Computed values

CsAuSe<sub>3</sub> [C2/c, #15], at 300 K by r²SCAN+rVV10 => median speed of the phonons responsible for heat conduction along the hardest heat-flow direction 0.90 km/s, median τ<sub>ph</sub> (heat carriers, lowest-κ direction) 6.2 ps
Bi2OS2 [Cmc21], at 300 K by r2SCAN => median speed of the phonons responsible for heat conduction along the hardest heat-flow direction 1.4 km/s, median τ<sub>ph</sub> (heat carriers, lowest-κ direction) 13 ps
Ga<sub>4</sub>TiO<sub>8</sub> [C2/m, #12], at 600 K by r2SCAN => median speed of the phonons responsible for heat conduction along the easiest heat-flow direction 3.0 km/s, median lifetime of heat-carrying phonons along the direction of highest thermal conductivity 2.3 ps
Sr<sub>3</sub>Si<sub>2</sub>B<sub>6</sub>O<sub>16</sub> [P-1, #2], at 300 K by r2SCAN => median speed of the phonons responsible for heat conduction along the hardest heat-flow direction 2.2 km/s, median τ<sub>ph</sub> (heat carriers, lowest-κ direction) 9.8 ps